Computed values

formula  space group  case  theory  remark  formation enthalpy [eV]
cubic Al3MnLa  Pm-3m, cubic  N_i^{0}, 40-atom cell, from the pure elements  PBEsol  -  -0.9
Ti8C4NO3  R-3m  neutral Ti vacancy (next to 3 C, 1 N and 2 O), 32-atom cell, from the pure elements  PBEsol  -  4.5
tetragonal GaRh2V  P4/mmm, tetragonal  Vac_Ga^{0}, 32-atom cell, from the pure elements  MACE-MPA-0 (machine-learned potential)  -  1.6
trigonal PbSrTeO6  P312, trigonal  V_O^{0}, 27-atom cell, from the pure elements  SCAN+rVV10  doubtful: it includes the strain energy of another functional's geometry  2.6